First-principles data

crystal & symmetry & system & method & remark & calculated band gap [eV] \\
\hline
K4WO5 & I4 & biaxially strained by +2% in the (110) plane, cell otherwise fixed & HSE06 & - & 4.5 \\
AgNi2AlTe4 & I-42m & on the lattice of AgZn2AlTe4 & PBEsol & - & 0.0 \\
RbKCu4Cl4I2 & Pm & ε_biax = +4.5% in the (100) plane & r²SCAN0 & - & 4.3 \\
V3Se & I-42m & - & HISS & - & 0.0 \\
lutetium fluoride & P6_3/mmc & cell parameters taken from NpF3 & HSE06 & - & 8.4 \\
Al3Ga3S6TeSe2 & Cm & +3% biaxial strain in the (001) plane, other dimensions held & HSE06 & - & 1.5 \\
Mg2STe & P-4m2 & - & HSE06 & - & 2.5 \\
TiMo2Al2 & P4/mbm & ε_biax = -3.6% in the (110) plane & MS-PBEl & - & 0.0 \\
Ti4W5 & I4/mmm & +2.4% strain applied along the [100] axis & PBEsol & - & 0.0 \\
DyZnSi & P-6m2 & - & HSE06 & - & 0.0 \\
C12H4I4O2S4 & P-1 & +0.5% biaxial strain in the (100) plane & r²SCAN+rVV10+SOC & - & 0.0 \\
1T-TaS2 & P-3m1 & +2% uniaxial strain along [11-20] & LAK & - & 0.0 \\
Zr2InN & P6_3/mmc & sheared by +2.25% between the [0001] and [1-100] axes & HSE06 & - & 0.0 \\
MoRu5 & Cmmm & - & vdW-DF-cx & - & 0.0 \\
MgCdSSe & R3m & -1.5% strain applied along the [0001] axis & r2SCAN & - & 1.8 \\
CsCrAs2S7 & C2 & - & PBEsol+SOC & not the ground state & 0.7 \\
Ca8Ni3Pt & Pm & -2.4% strain applied along the [001] axis & r2SCAN & - & 0.0 \\
KNaTa2O6 & Amm2 & ε_biax = +4.5% in the (001) plane & HSE06@PBE & - & 3.7 \\
Ta2Cr2AlC3 & P6_3/mmc & ε_biax = -0.5% in the (0001) plane & PBEsol & - & 0.0 \\
PtSSe & R3m & R3m order with 50% unlike pairs & HSE06+D3(BJ) & - & 0.8 \\
MgCdHg2Se4 & P3m1 & ε_biax = -3% in the (0001) plane & PBEsol & - & 0.0 \\
La2Li3AlSn4 & P-4m2 & - & HSE06 & - & 0.0 \\
xenon difluoride & I4/mmm & +1.5% strain along the [001] axis, no transverse cell relaxation & rVV10 & - & 2.3 \\
BaAl2Zr2O8 & P-3 & - & GW (G0W0@PBEsol) & - & 6.0 \\